CaMgPb (Pnma, no. 62), crystal structure from r2SCAN, cell edges b, a, c in order of increasing length
functional: r2SCAN + Boltzmann transport with a constant mean free path
remark: not checked against measurements; its Fermi surface is small, so slight doping could change this greatly
transverse orbital magnetoresistance Δρ/ρ (averaged over three axes, with field times mean free path at 100 T nm): 4.7 %
transverse orbital magnetoresistance Δρ/ρ (averaged over three axes, with field times mean free path at 1000 T nm): 220 %
longitudinal orbital magnetoresistance Δρ/ρ (averaged over three axes, with field times mean free path at 100 T nm): 0.81 %
longitudinal orbital magnetoresistance Δρ/ρ (averaged over three axes, with field times mean free path at 1000 T nm): 14 %

decomposition of surface-bound SiH2Cl to SiHCl* and H* on Ru/Si-terminated CsCl-type RuSi (110)
functional: r2SCAN+rVV10//rev-vdW-DF2
remark: the same calculation in rev-vdW-DF2 missed its lab check
activation barrier from the adsorbed reactant: 0.63 eV

gas-phase dissociation AgCl(PMe3)⁻ → Ag(PMe3) + Cl⁻
functional: ωB97M-V//ωB97X-D3(BJ)
remark: not checked against measurements; the ion is at best metastable; a dipole-bound anion wouldn't show in this basis
dissociation energy at 0 K: 0.93 eV

the reaction Ti(N(CH3)2)2(NH)Cl2* → Ti(N(CH3)2)2(NH)Cl* + Cl* on N/Ti-terminated TiN(100)
functional: RPBE//rev-vdW-DF2
remark: this method puts whole depositions too far uphill
reaction energy (each species adsorbed separately): -0.28 eV